Sr2Pt4CuAl3 [P-4m2]
functional: r²SCAN
density of states within about 0.4 eV of the Fermi level: 0.425 states/eV per atom